According to SOGGA, the (11-20) surface of ordered PbSe0.5Te0.5 (R3m, no. 160) (8.7 Å film) has an electron affinity of 3.52 eV.

According to LDA, the (010) surface of PbCd2SeTe2 (Cm, no. 8) (9.0 Å film) has an electron affinity of 3.87 eV.

At the SCAN+rVV10 level, a sheet of TeAsCl (remark: doubtful) shows an electron affinity of 5.20 eV.

At the r2SCAN level, the (110) surface of cadmium germanium nitride (I-42d, no. 122) (8.6 Å film) shows an electron affinity of 4.54 eV.

At the PBEsol level, a neutral Te vacancy (VTe) (site 2 of 5) in a sheet of BiSb3SeTe5 (20-atom cell) (remark: doubtful) shows an electron affinity of 4.34 eV.

At the HISS level, the (100) surface of MgZn2Te3 (I-4m2, no. 119) (8.7 Å film) shows an electron affinity of 3.06 eV.

At the r2SCAN+rVV10 level, a nanosheet of Mo3S3SeTe2 (Cm, no. 8) (1 layer) (remark: doubtful) shows an electron affinity of 3.52 eV.

According to r2SCAN, the (100) surface of Sc2InN3 (P4/nmm, no. 129) (6.4 Å film) has an electron affinity of 3.46 eV.

At the revTPSS level, the (010) surface of Al2GaPAs2 (Imm2, no. 44) (17.8 Å film) shows an electron affinity of 4.29 eV.

At the PBEsol level, the (100) surface of Zr2TiO6 (P42/mnm, no. 136) (9.5 Å film) shows an electron affinity of 4.56 eV.

According to HSE06, the (110) surface of Na3BrI2 (I4/mmm, no. 139) (9.4 Å film) has an electron affinity of 1.89 eV.

At the r2SCAN+D3(BJ) level, the (100) surface of BeZn3Te4 (I-42m, no. 121) (8.9 Å film) shows an electron affinity of 4.50 eV.

At the HSE06 level, the (010) surface of Al2Si2O7 (P21/c) (9.3 Å film) shows an electron affinity of 3.06 eV.

At the LDA level, the (111) surface of vacancy-ordered double perovskite rubidium hexachlorozirconate (Fm-3m, no. 225) (17.5 Å film) shows an electron affinity of 3.53 eV.

According to HSE06, a nanosheet of uranyl metaborate has an electron affinity of 4.33 eV.

According to HSE06, a (101)-cut slab of BaCaAsF (about 8 Å thick (on the ordered crystal's own axes)) has an electron affinity of 1.79 eV.

According to PBEsol, the (101) surface of K2OsO2Cl4 (I4/mmm, no. 139) (21.7 Å film) has an electron affinity of 4.38 eV.

At the r2SCAN level, a nanosheet of Bi2In2Sb2Te9 (Cm, no. 8) (2 layers) (remark: doubtful) shows an electron affinity of 4.88 eV.

At the HISS level, a neutral Y vacancy (VY) in a sheet of YSiTe3 (40-atom cell) shows an electron affinity of 5.98 eV.

According to r2SCAN, the (001) surface of AuBiTe (P213, no. 198) (10.3 Å film) has an electron affinity of 4.32 eV.

At the HSE12s level, the (010) surface of PbSnSSe (P21/m) (6.3 Å film) shows an electron affinity of 3.79 eV.

According to rMS-RPBEl, the (010) surface of Ag2HgGeS3Se (Cm) (7.9 Å film) has an electron affinity of 4.25 eV.

According to r2SCAN, the (010) surface of YScN2 (C2/m, no. 12) (9.9 Å film) has an electron affinity of 2.20 eV.

According to r2SCAN+rVV10, the (100) surface of Pb3Sn2S5 (C2/m, no. 12) (10.6 Å film) has an electron affinity of 4.66 eV.